DFT results

We ran r2SCAN+rVV10 on GaMe3 adsorbed on bare amorphous InGaZnO4 (coverage 0.86 per nm², intact) (remark: not checked against measurements; one small patch, and a learned potential made the glass; at best metastable, as a reacted form is lower in r2SCAN+rVV10) and found that its adsorption energy (negative if bound) is -1.73 eV.